{"compound": "gallium arsenide", "system": "point defect Cr_Ga, charge -1, spin 2, about Cs symmetry, nucleus: As with 3 Ga at 2.41 to 2.43 Å and 1 Cr at 2.51 Å, 2.51 Å from the atom with the most spin", "method": "HSE", "CQ(⁷⁵As) [MHz]": -98.9, "EFG asymmetry (Vxx − Vyy)/Vzz": 0.05, "∫(ρ↑ − ρ↓) dV over the atom's Voronoi cell [electrons]": -0.010, "Ns↑ − Ns↓ in the atom's PAW sphere [electrons]": -0.004, "p contribution to the site's PAW-sphere spin magnetisation [electrons]": -0.035, "d-projected spin magnetization within the atom's PAW sphere [electrons]": 0.007}